First-principles data

According to PBEsol+SOC, tetragonal TaTi2O6 (space group P42/mnm) has a total magnetic moment per atom of 0.11 μB per atom.
According to DFT (PBEsol), the (100) surface of PtCuAl4 (space group C2/m) (20.2 Å film) has a D(E) averaged from about 0.2 eV below to about 0.2 eV above EF of 0.381 states/eV per atom.
According to hybrid DFT (HSE06), the neutral O vacancy (site 5 of 5) in triclinic Fe2B2O5 (space group P-1) (36 atoms per supercell) has a total spin moment ms of the cell of 32 μB and a maximum spin magnetic moment on a single atom of 3.601 μB.
At the SCAN+rVV10 level, rhombohedral PtAgF6 (space group R-3) shows a D(E) averaged from about 0.4 eV below to about 0.4 eV above EF of 0.681 states/eV per atom.
According to r2SCAN+SOC, the (100) facet of tetragonal YRh2As2 (space group P4/nmm) (8.3 Å thick film) has a calculated VBM–CBM gap of 0.00 eV.
At the DFT (r2SCAN) level, the (110) facet of cubic ordered Ba0.5Sr0.5 (space group Fd-3m) (10.1 Å thick film) shows an average nearest-neighbour interatomic distance of 4.156 angstrom, a slab thickness between the outermost nuclei of 6.950 angstrom and a shortest interatomic distance d_min of 4.110 angstrom.
According to hybrid DFT (HSE06), the (010) facet of orthorhombic NbW3Mo8 (space group Cmmm) (9.4 Å thick film) has a D(E) averaged from about 0.2 eV below to about 0.2 eV above EF of 0.502 states/eV per atom.
At the PET-OMAD-S (machine-learned potential) level, the neutral C vacancy (next to 5 Hf and 1 Nb) in orthorhombic Hf3NbC4 (space group Cmmm) (32-site supercell, all Δμ = 0 relative to the elemental phases) shows a formation energy E_f of 1.47 eV.
At the hybrid DFT (HSE06) level, HfTiCu (space group P4/mmm) shows a D(E) averaged from about 0.4 eV below to about 0.4 eV above EF of 0.424 states/eV per atom.
According to DFT (r2SCAN), a neutral Ir vacancy in Sc2IrPd3Si4 (space group P-4m2) (40-atom cell) has a D(E) averaged from about 0.4 eV below to about 0.4 eV above EF of 0.420 states/eV per atom.
According to hybrid DFT (HSE06), a Cd-for-Ti substitution (15-fold site) in hexagonal Ti5Si3 (space group P63/mcm) (1-in-20 replacement) has a substitution energy of 2.12 eV.
According to hybrid DFT (HSE06), the (110) facet of tetragonal Co2Pt3 (space group I4/mmm) (7.6 Å thick film) has a calculated VBM–CBM gap of 0.00 eV.
At the MACE-MPA-0 (machine-learned potential) level, orthorhombic ordered Ba0.5Sr0.5Al2O4 (space group Imm2) shows a formation enthalpy of -3.22 eV/atom.
At the hybrid DFT (HSE06) level, Cd5STe4 (space group I-4m2) shows a calculated Eg^dir of 1.421 eV.
According to HSE12s, a (001)-oriented film of Sc3GeS2 (approximately 11 Å thick, {110} in cubic notation, with yttrium replacing the outermost scandium) has a vacuum work function of 2.14 eV.
According to r2SCAN+rVV10, the (010) facet of monoclinic SrFeN2 (space group P21/c) (15.3 Å thick film) has a vacuum work function of 2.53 eV.